r2SCAN+rVV10 run on a 3-atom Pt cluster on W(110), with half a layer of O in threefold hollows (2×1) (remark: this method missed its lab check; reactions weren't searched for, so a lower one may exist) finished: energy of the surface-bond-breaking configuration relative to the lowest-energy intact configuration = -1.07 eV
GGA-PBEsol run on 5-atom Ru cluster on θ-TaN(0001) terminated by one monolayer of NH in the next N positions (remark: an idealized termination; the same calculation in r2SCAN+rVV10 missed its lab check; reactions weren't searched for, so a lower one may exist) finished: energy of the surface-bond-breaking configuration relative to the lowest-energy intact configuration = -1.29 eV